Computed values

Task: estimate the r²SCAN result for In3Al2N3Sb2 (space group Imm2).
Answer: formation energy per atom -0.12 eV per atom

Task: estimate the PBEsol+DMFT result for BaCaRh4In2 (space group P2/m).
Answer: maximum long-time d-shell magnetic moment in the paramagnetic phase 0.111 Bohr magnetons, instantaneous d-shell moment (maximum over sites) 1.131 Bohr magnetons and effective mass enhancement 1.202

Task: estimate the GGA-PBEsol result for VFe2Ni3 (space group P4/mmm) ((001) biaxial strain, ε = +1.6%) (remark: doubtful).
Answer: ΔE vs. the undeformed cell 5.119 meV atom⁻¹

Task: estimate the M06-SX result for urea phase IV (CH4N2O) (at a pressure of 0.5 GPa).
Answer: computed direct gap Eg,dir 7.623 eV and hole effective mass mh* harmonically averaged over directions 3.456 m₀

Task: estimate the PET-OMat-S (machine-learned potential) result for Pt5PbP (space group P4/mmm) ((110) biaxial strain, ε = +2.4%).
Answer: ΔE vs. the undeformed cell 16.89 meV atom⁻¹ and avg. in-plane stress (+ = tension) 6.527 GPa

Q: What does r²SCAN give for CoCu3Al6 (space group P3m1) (-0.5% axial strain in the [1-100] direction)?
A: The unit cell dimension a is 4.066 Å, the c lattice constant is 9.830 Å, the density ρ is 4.839 g cm⁻³, the nearest-neighbor distance averaged over all atoms is 2.417 Å, the shortest Co–X distance (X in the first shell) is 2.377 Å and the maximum distance from Co to its first-shell neighbors is 2.761 Å.

Task: estimate the r2SCAN+rVV10 result for SnWS2Se2 (space group C2/m).
Answer: mean atomic volume 23.2 Å³/atom

Q: What does PET-OMat-S (machine-learned potential) give for Ge4SO7 (space group R3) (remark: without LO-TO splitting)?
A: The ω_max(Γ) is 657 cm⁻¹.